Formula	Symmetry	Case	Method	Remark	Result
Au4BaAs2(100)	C2/m, No. 12	film 12.0 angstroms in thickness	HSE06 hybrid DFT	-	calculated band gap 0.00 eV
CoPt4Ni4	I4/mmm	-	HSE06 hybrid DFT	doubtful: it includes the strain energy of another functional's geometry	energy of formation -0.29 eV/atom